DFT results

Cu2GaAlO4 (P-3m1), under biaxial strain of +0.8% in the (0001) plane / r2SCAN meta-GGA / strain perpendicular to the (0001) plane -0.294 %
Ca3Nb2O8 (R-3m) / HSE06 hybrid DFT / formation energy per atom -3.00 eV per atom